Ag6InBi in #25; r²SCAN; field gradient Vzz (In): 1.38 ×10²¹ V/m²; field gradient's asymmetry (In): 0.04; quadrupole coupling size (In): 25.7 MHz; highest NQR line (In): 4.29 MHz; field gradient Vzz (Bi): -10.9 ×10²¹ V/m²; field gradient's asymmetry (Bi): 0.26
PrCoAl4 in Pmma; r²SCAN; electrons per atom (filled shells, Pr 5d): 2.5; band centre from the Fermi level (filled shells, Pr 5d): -2.64 eV; electrons per atom (filled shells, Co 3d): 8.1; band centre from the Fermi level (filled shells, Co 3d): -2.17 eV; electrons per atom (filled shells, Al 3p): 2.1; band centre from the Fermi level (filled shells, Al 3p): -3.67 eV
K2UPuO6 in Fm-3m; r2SCAN shifted to the HSE06 gap; refractive index at long wavelengths: 2.05; electronic permittivity: 4.20; refractive index at 589 nm: 2.12; Abbe number: 18; onset of direct absorption at 1 per μm: 3.37 eV; calculated onset above band gap: 0.49 eV
SrCaMn2O6 in Pmc21; r2SCAN+U shifted to the HSE06 gap; refractive index at 589 nm (along a): 3.00; refractive index at 589 nm (along b): 3.01; refractive index at 589 nm (along c): 2.98
MnSO4 in C2/c; HSE06; calculated band gap: 5.10 eV
Sr2MgZn7 in P-4m2; r²SCAN; mean Bader charge (Sr): 1.36 e; mean Bader charge (Mg): 1.35 e; mean Bader charge (Zn): -0.58 e
LaBi3Ni4O12 in #1; r2SCAN+U; sizes of spin moments (with spin-orbit coupling, Ni): 1.65 μB
TiNi6Cu in #123; r2SCAN + SOC; magnetic anisotropy constant: 0.12 MJ/m³; magnetic anisotropy energy: 0.011 meV per magnetic atom; magnetic anisotropy field: 1.2 T; magnetic hardness parameter: 1.55; bound on the energy product: 13 kJ/m³; spin magnetisation: 0.25 T